Simulation summary

1. IrCo2V3 [C2/m]: PET-OMat-S (machine-learned potential) volume 12.5 Å³ per atom
2. Sn2CdPbTe4 [C2/m]: LDA volume 29.9 Å³ per atom
3. CaZrSi2O7 [C2]: HSE06 theoretical band gap 6.59 eV
4. BaKSb [F-43m]: HSE06 volume 46.6 Å³ per atom
5. Mo2ZrSi6 [C222]: r2SCAN (remark: doubtful) resistivity at 300 K 66.5 μΩ cm
6. CoIrYSi2 [I-4m2], on the lattice of CaIrCoSi2: r2SCAN resistivity at 300 K 14.9 μΩ cm
7. Al5GaN5P [P3m1]: r2SCAN volume 11.8 Å³ per atom
8. Bi2CaBaO4I2 [Amm2]: DD-r²SCANH theoretical band gap 4.67 eV
9. Ga3Zn3Pd2AgSr3 [Cm]: PBEsol (remark: doubtful: it relaxed to a cell whose proportions differ from the given one's by over 8%) longitudinal speed of sound in a polycrystal 3.621 km/s, transverse speed of sound in a polycrystal 1.740 km/s, elastic Debye temperature 206.2 K
10. zinc blende AlAs [F-43m], +1.5% biaxial strain in the (110) plane, other dimensions held: LDA energy relative to the unstrained cell 5.488 meV/atom, mean in-plane stress, positive in tension 2.568 GPa
11. Cd3Mg2S2Te3 [Imm2]: r2SCAN energy of formation -0.88 eV per atom
12. TeBr3 [Cm]: HSE06+BSE binding energy of the lowest direct exciton 1.077 eV, energy of the lowest bright exciton 2.233 eV